r²SCAN predicts that a Lu–S defect pair (LuHf–SO) in monoclinic hafnium dioxide (q = -1, 3-fold coordinated O site, host O–Hf bond lengths 2.04–2.14 Å) (remark: such values missed their lab check) has an initial-state chemical shift of the O 1s binding energy with respect to the defect-free host, averaged over 2 atoms located 3.5 Å from the center of the defect of -0.29 eV, an initial-state O 1s core-level binding-energy shift relative to the perfect crystal (single atom 3.9 Å from the defect center, lower value of the 2 inequivalent sites at that distance) of -0.39 eV and an initial-state O 1s core-level shift (CLS, binding-energy scale) from pristine bulk for one atom in the shell 3.9 Å from the defect center, higher in value of the shell's 2 site classes of -0.17 eV.
r²SCAN predicts that a La–vacancy defect pair (LaHf–VO) in zircon-type hafnium(IV) silicate (net charge -1 e) (remark: such values missed their lab check) has an initial-state O 1s core-level binding energy shift relative to the pristine crystal for an atom 2.3 Å from the defect center of -0.42 eV, an initial-state chemical shift of the O 1s binding energy with respect to the defect-free host, averaged over 2 atoms located 2.5 Å from the center of the defect of -0.54 eV, an initial-state chemical shift of the O 1s binding energy with respect to the defect-free host, averaged over 2 atoms located 2.6 Å from the center of the defect of -0.72 eV, an initial-state ΔBE(O 1s) w.r.t. perfect crystal (one atom at r = 3.3 Å from defect center, 3rd highest value of 3 site types at this r) of -0.76 eV, an initial-state ΔEB(O 1s) w.r.t. perfect crystal (one atom at r = 3.3 Å from defect center, 2nd highest value of 3 site types at this r) of -0.61 eV and an initial-state ΔEB(O 1s) w.r.t. perfect crystal (mean of 2 atoms at r = 3.3 Å from defect center, highest-valued of 3 site types at this r) of -0.10 eV.
r²SCAN gives a Hf–H defect pair (Hf_{Y}–H_{i}) in bixbyite yttrium(III) oxide (charge q = 0, host site Y (CN 6, d(Y–O) = 2.28 Å)) (remark: such values missed their lab check) an initial-state O 1s core-level binding energy shift relative to the pristine crystal for an atom 3.6 Å from the defect center of 0.34 eV, an initial-state O 1s core-level binding energy shift relative to the pristine crystal for an atom 3.8 Å from the defect center of -0.19 eV, an initial-state O 1s core-level binding energy shift relative to the pristine crystal for an atom 4.1 Å from the defect center of -0.22 eV and an initial-state O 1s core-level binding energy shift relative to the pristine crystal for an atom 4.2 Å from the defect center of 0.36 eV.
r²SCAN predicts that a Ga–vacancy defect pair (GaZr–VO) in monoclinic zirconium oxide (space group P2_1/c) (q = -3, 3-fold coordinated O site, host O–Zr bond lengths 2.05–2.16 Å) (remark: such values missed their lab check) has an initial-state O 1s core-level binding energy shift relative to the pristine crystal for an atom 2.1 Å from the defect center of -0.37 eV, an initial-state O 1s core-level binding energy shift relative to the pristine crystal for an atom 2.4 Å from the defect center of -0.75 eV, an initial-state O 1s core-level binding energy shift relative to the pristine crystal for an atom 2.5 Å from the defect center of -0.85 eV, an initial-state O 1s core-level binding energy shift relative to the pristine crystal for an atom 2.8 Å from the defect center of -0.90 eV, an initial-state O 1s core-level binding energy shift relative to the pristine crystal for an atom 3.1 Å from the defect center of -0.39 eV and an initial-state O 1s core-level binding energy shift relative to the pristine crystal for an atom 3.2 Å from the defect center of -0.39 eV.
r²SCAN predicts that a F–vacancy defect pair (FO–VO) in cubic scandium(III) oxide (space group Ia-3) (net charge -1 e) (remark: such values missed their lab check) has an initial-state O 1s core-level binding energy shift relative to the pristine crystal for an atom 2.0 Å from the defect center of -0.08 eV, an initial-state O 1s core-level binding-energy shift relative to the perfect crystal (single atom 3.1 Å from the defect center, lower value of the 2 inequivalent sites at that distance) of -0.15 eV, an initial-state O 1s core-level shift (CLS, binding-energy scale) from pristine bulk for one atom in the shell 3.1 Å from the defect center, higher in value of the shell's 2 site classes of -0.03 eV, an initial-state O 1s core-level binding energy shift relative to the pristine crystal for an atom 3.2 Å from the defect center of -0.15 eV, an initial-state O 1s core-level binding energy shift relative to the pristine crystal for an atom 3.3 Å from the defect center of -0.05 eV and an initial-state O 1s core-level binding energy shift relative to the pristine crystal for an atom 3.8 Å from the defect center of -0.02 eV.
r²SCAN predicts that a F–Y defect pair (FO–YZr) in zircon-type ZrSiO4 (net charge 0 e) (remark: such values missed their lab check) has an initial-state O 1s core-level binding energy shift relative to the pristine crystal, averaged over 2 atoms at 3.3 Å from the defect center (higher value of 2 inequivalent site types at that distance) of 0.15 eV, a mean O 1s BE shift vs. defect-free bulk in the initial-state approximation (2 atoms 3.5 Å from the defect centre, lower-valued of 2 groups at this distance) of 0.29 eV and an initial-state O 1s core-level shift (CLS, binding-energy scale) from pristine bulk for one atom in the shell 3.5 Å from the defect center, higher in value of the shell's 2 site classes of 0.40 eV.